Simulation summary

ωB97M-V/SMD//B3LYP-D4 run on the aqueous cleavage of the Si-O bond of Si(OH)2F-OSi(OH)3 (a cluster model of SiO2) by HF with H3PO4, 3 further explicit waters, etchant at 1 mol/L, its parts already together, associative path (remark: this method missed its lab check; in ωB97M-V/SMD it lies below a neighboring minimum, so is no barrier from that side) finished: ΔG‡ for Si-O bond cleavage via TS3 measured from the separated reactants at 25 °C = 37.3 kJ mol⁻¹